Formula; Symmetry; Case; Functional; Net magnetic moment [μB per atom]
chromium sulfide chloride; Pmmn; -; v2-sregTM; 1.00
Co3Pd4Ni; Pmm2; -1% uniaxial strain along [010]; HSE12s; 1.15
AgCo₄MnSe₈; F4̄3m; -; DFT-r2SCAN; 0.29
TaCr2BC; Pmc21; on the lattice of TaMo2BC; MN15-L; 0.66